| crystal | symmetry | theory | calculated band gap [eV] | measured |
|---|---|---|---|---|
| TaRu2Al2 | No. 139 | r²SCAN | 0.0 | - |
| Zn9O8(OH)F | P21 | HSE06+D3 | 2.6 | - |
| Ba3PbSn4O12 | No. 99 | HSE | 2.6 | - |
| Zn2PCl | No. 122 | HSE | 3.0 | - |
| GdRu15RhGe15 | No. 146 | HSE | 0.2 | - |
| Th2ZrO6 | No. 164 | HSE | 5.5 | - |
| Cs2Li2SiO4 | P-1 | HSE | 5.5 | - |
| TiO(NO3)2 | Fdd2 | HSE | 4.6 | - |
| Ba2InAsTe2 | No. 62 | HSE | 1.2 | - |
| Zn2SnGeN4 | No. 31 | r²SCAN | 1.0 | - |
| Zr2Ti19Al39 | Pmm2 | r²SCAN | 0.0 | - |
| Sc6Ti20WC26 | No. 225 | r²SCAN | 0.0 | - |
| Pt4Bi3Sb5 | R3 | GGA-PBEsol | 0.0 | - |
| Na2MgGeO4 | No. 7 | HSE | 5.2 | - |
| LiGaSe2 | No. 19 | r2SCAN+rVV10 | 2.6 | LiGaSe2 (Pna21): band gap 3.57 eV |
| ZnSiN2 | No. 92 | DD-r2SCANH with spin-orbit coupling | 5.0 | - |